First-principles data

r²SCAN+SOC run on alpha-B (space group R-3m), electrons finished: thermopower S with 1e+18 carriers/cm³ at 600 K = -739 uV/K, thermopower S with 1e+19 carriers/cm³ at 600 K = -541 uV/K, thermopower S with 1e+20 carriers/cm³ at 600 K = -344 uV/K, thermopower S with 1e+21 carriers/cm³ at 600 K = -161 uV/K